{"compound": "Sr3BiRhO6", "space_group": "R-3c, rhombohedral", "system": "evaluated at temperature T = 600 K", "method": "r2SCAN", "lattice thermal conductivity along the a axis within a single 100 nm grain [W m⁻¹ K⁻¹]": 1.4, "phonon thermal conductivity in the b direction inside one 100 nm grain [W m⁻¹ K⁻¹]": 1.4, "intragrain lattice thermal conductivity along c for a grain size of 100 nm [W m⁻¹ K⁻¹]": 2.1}
{"compound": "CaBiCuS3", "space_group": "P21/m", "system": "electrons", "method": "r2SCAN with spin–orbit coupling", "remark": "The undoped crystal's own electrons and holes change the coefficient by 10 μV/K or more up to 10¹⁸ per cm³ at 600 K and up to 10¹⁹ at 900 K, and the second set's often at heavier doping and lower temperature too. Those values hang on the gap, and on giving electrons and holes the same relaxation time. r2SCAN usually makes a gap too narrow. HSE06 gives these bands a gap of 1.22 eV", "thermopower at 600 K for a doping level of 1e+18 cm⁻³ [μV K⁻¹]": -348, "thermopower at 600 K for a doping level of 1e+19 cm⁻³ [μV K⁻¹]": -388, "thermopower at 600 K for a doping level of 1e+20 cm⁻³ [μV K⁻¹]": -200, "thermopower at 600 K for a doping level of 1e+21 cm⁻³ [μV K⁻¹]": -57}
{"compound": "La3NS3", "space_group": "Pnma, orthorhombic", "method": "r2SCAN", "remark": "without LO-TO splitting", "highest-frequency Γ mode without LO–TO splitting [cm⁻¹]": 504}
{"compound": "Mn2Ga2S5", "space_group": "P-3m1, trigonal", "system": "evaluated at temperature T = 300 K", "method": "r2SCAN+rVV10", "force from third-order IFCs as % of that from second-order IFCs at classical thermal displacements": 20, "percent of heat-carrying phonon scattering due to four-phonon processes": 13, "coherences' conductivity κ_C as a percentage of total lattice thermal conductivity": 3}
{"compound": "HfPtSi", "space_group": "Pnma, orthorhombic", "system": "hole carriers", "method": "r2SCAN with spin–orbit coupling", "remark": "The undoped crystal's own electrons and holes change the coefficient by 10 μV/K or more up to 10²⁰ per cm³ at 300 K, up to 10²¹ at 600 K and up to 10²¹ at 900 K, and the second set's often at heavier doping and lower temperature too. Those values, of which some even have their sign reversed, hang on the overlap, and on giving electrons and holes the same relaxation time. HSE06 gives these bands no gap", "thermopower at 300 K for a doping level of 1e+18 cm⁻³ [μV K⁻¹]": -5, "thermopower at 300 K for a doping level of 1e+19 cm⁻³ [μV K⁻¹]": -3, "thermopower at 300 K for a doping level of 1e+20 cm⁻³ [μV K⁻¹]": 20, "thermopower at 300 K for a doping level of 1e+21 cm⁻³ [μV K⁻¹]": 55}
{"compound": "MgCd2ZnTe4", "space_group": "I-4", "method": "r2SCAN+rVV10 and r2SCAN", "remark": "signs depend on the cell's orientation", "piezoelectric constant d14 [pC/N]": -4.1, "piezoelectric constant d15 [pC/N]": 0.5, "piezoelectric constant d31 [pC/N]": 0.2, "piezoelectric constant d36 [pC/N]": -3.3}
{"compound": "PbO2", "space_group": "Pnma, orthorhombic", "method": "r2SCAN", "remark": "may be too low, without LO-TO splitting", "ω_max [cm⁻¹]": 566}
{"compound": "As2Te5", "space_group": "C2/m, monoclinic", "system": "hole carriers", "method": "r2SCAN with spin–orbit coupling", "remark": "The undoped crystal's own electrons and holes change the coefficient by 10 μV/K or more up to 10²⁰ per cm³ at 300 K, up to 10²⁰ at 600 K and up to 10²¹ at 900 K, and the second set's often at heavier doping and lower temperature too. Those values, of which some even have their sign reversed, hang on the overlap, and on giving electrons and holes the same relaxation time. r2SCAN can close a real gap. HSE06 gives these bands no gap", "thermopower at 900 K for a doping level of 1e+18 cm⁻³ [μV K⁻¹]": -27, "thermopower at 900 K for a doping level of 1e+19 cm⁻³ [μV K⁻¹]": -22, "thermopower at 900 K for a doping level of 1e+20 cm⁻³ [μV K⁻¹]": 18, "thermopower at 900 K for a doping level of 1e+21 cm⁻³ [μV K⁻¹]": 84}
{"compound": "BaFe2(P2O7)2", "space_group": "P-1", "system": "at 600 K", "method": "r2SCAN+U", "phonon frequency below which 50% of the heat is carried for a grain size of 100 nm [cm⁻¹]": 82, "phonon frequency below which 90% of the heat is carried for a grain size of 100 nm [cm⁻¹]": 329}
{"compound": "Pd(NO3)2", "space_group": "P2_1/c, monoclinic", "method": "r2SCAN with spin–orbit coupling", "intrinsic conductivity normalised by the scattering time τ along the axis of highest σ at 900 K [×10¹⁸ per Ω m s]": 0.00031, "undoped conductivity-to-relaxation-time ratio in the second most conductive principal direction at 900 K [×10¹⁸ per Ω m s]": 0.00018, "σ/τ (no doping, third principal direction, T = 900 K) [×10¹⁸ per Ω m s]": 2.6e-05}
{"compound": "beta-SrNH", "method": "r2SCAN", "remark": "without LO-TO splitting", "highest-frequency Γ mode without LO–TO splitting [cm⁻¹]": 3323}
{"compound": "rock-salt KCl", "method": "r2SCAN and r2SCAN+rVV10", "ion-clamped dielectric constant": 2.28, "ionic part of the relative permittivity": 2.22, "n": 1.51, "birefringence Δn": 0.000, "normal-incidence reflectivity from ε_∞": 0.041, "electronic polarizability α_e [Å³ per formula unit]": 4.32, "experiment": "electronic permittivity = 2.1 (table mostly at 300 K), refractive index = 1.47 (infrared)"}